Simulation summary

I$_8$In$_2$Sn (C2/m) | r2SCAN+rVV10 | ΔE$_f$: -0.56 eV per atom